Simulation summary

Q: What does r²SCAN with HSE06 band edges give for the argon interstitial (Arᵢ) in Al₇BN₈ [Cm] (alloy with ordered site occupancies) (remark: the carriers may be the host's own; a lower state may be missing; such peaks were too low in GaN)?
A: The emission maximum assuming radiative hole capture by a center of charge -1 is 1.95 eV.

Task: estimate the r²SCAN with HSE06 band edges result for a rhodium atom occupying a silicon lattice site (RhSi) in Si₂CN₄ [Aea2] (remark: such peaks were too low in GaN).
Answer: photoluminescence peak energy for radiative recombination of a conduction-band electron with the defect in charge state 0 2.82 eV